## tetragonal Zn4SiGeSe8 (No. 82)
HSE06 results
theoretical band gap: 1.80 eV

## (11-20) rhombohedral CrIr2Pd surface (No. 166), 8.0 Å film
PBEsol results
theoretical band gap: 0.00 eV

## Nb2Pt, (101)-cut slab, about 12 Å thick
HSE12s results
theoretical band gap: 0.00 eV

## monoclinic Sr6Te4SSe (No. 12)
r2SCAN results
theoretical band gap: 2.14 eV

## (110) tetragonal ScRuIn surface (No. 107), 9.5 Å film
r2SCAN results
theoretical band gap: 0.00 eV

## (11-20) rhombohedral Ti3NbC2N2 surface (No. 160), 6.1 Å film
HSE06 results
theoretical band gap: 0.00 eV

## (100) tetragonal Ta2AuAl surface (No. 139), 9.7 Å film
PBEsol results
theoretical band gap: 0.00 eV

## (010) orthorhombic MgZnTe2 surface (No. 33), 8.9 Å film
r2SCAN results
theoretical band gap: 2.92 eV

## orthorhombic SrAg2AlSe4 (No. 23)
SG4 results
theoretical band gap: 0.00 eV

## ZnIn2SeS3 (Cm)
HSE06 results
theoretical band gap: 2.26 eV

## (110) tetragonal Sc3Zr surface (No. 123), 11.3 Å film
HSEsol results
theoretical band gap: 0.00 eV

## orthorhombic Sr2Ag3Au3Ga8 (No. 71)
mBEEF results
theoretical band gap: 0.00 eV

## (110) orthorhombic SrY3In2 surface (No. 26), 14.0 Å film
HSE06 results
theoretical band gap: 0.00 eV

## TiAgIn (C2/m), (100) surface, 14.3 Å film
HSE12 results
theoretical band gap: 0.00 eV

## monoclinic Sn5S6 (No. 12)
r2SCAN results
theoretical band gap: 0.40 eV

## Hf4SbAs2P (P-6m2), (11-20) surface, 5.6 Å film
HSE06 results
theoretical band gap: 0.00 eV